First-principles data

Formula	Theory	Remark	Result
NCCN adsorbed on Ru(10-15)	r2SCAN+rVV10//rev-vdW-DF2	the same calculation in rev-vdW-DF2 missed its lab check	formation energy (against NH3(g), CH4(g) and H2(g)) 3.85 eV
Mo(110) with adsorbed CCCCHO	r2SCAN+rVV10//rev-vdW-DF2	the same calculation in rev-vdW-DF2 missed its lab check	formation energy (against CH4(g), H2O(g) and H2(g)) 3.82 eV